{"formula": "triclinic Cs4Al4AsTe7", "sg": "P1", "case": "middle pair", "xc": "r²SCAN", "total spin moment per cell [μ_B]": 2, "largest local spin magnetic moment μ_spin [μ_B]": 0.410, "pair interaction energy E_int (negative values indicate attraction) [eV]": 0.032}
{"formula": "tetragonal Sc3RuPt2", "sg": "P4/mmm", "case": "Ru(Pt)^{0} center, 24-atom cell, from the pure elements", "xc": "LDA", "remark": "doubtful: it includes the strain energy of another functional's geometry", "formation energy E_f [eV]": 1.25}
{"formula": "Ti12Al2SnPb", "sg": "P3m1", "xc": "r2SCAN+rVV10", "remark": "doubtful: it includes the strain energy of another functional's geometry", "heat of formation [eV atom⁻¹]": -0.26}
{"formula": "Sr3PdSn3Bi2", "case": "film with its surfaces parallel to the (10-10) planes, about 14 Å thick (on the ordered crystal's own axes), with Ba for the outermost Sr", "xc": "HSE06", "remark": "doubtful", "work function [eV]": 2.51}
{"formula": "rhombohedral Tl2O6BrCl", "sg": "R3m", "xc": "r²SCAN", "D_calc [g/cm3]": 5.870, "mean nearest-neighbour distance [Å]": 1.857, "lattice constant a [Å]": 6.099, "average nearest-neighbor distance around Cl (CN = 3) [Å]": 1.498, "average nearest-neighbor distance around Br (CN = 3) [Å]": 1.666}
{"formula": "tetragonal Sn3Sb2As", "sg": "I4/mmm", "case": "(100) face, 8.5 Å film", "xc": "PBEsol", "N(E) within ~0.2 eV of EF [states/eV per atom]": 0.480}
{"formula": "monoclinic ordered PtSe1.5Te0.5", "sg": "Pm", "case": "free-standing 2D crystal, 2 layers", "xc": "rVV10", "N(E) within ~0.2 eV of EF [states/eV per atom]": 0.195}
{"formula": "hexagonal NbNi2Al", "sg": "P63/mmc", "case": "Zn(Al) center, 1 in 8", "xc": "HSEsol", "remark": "doubtful: the average over energy may be far from the value at the Fermi level itself, and can even change the other way", "N(E) within ~0.4 eV of EF [states/eV per atom]": 0.335}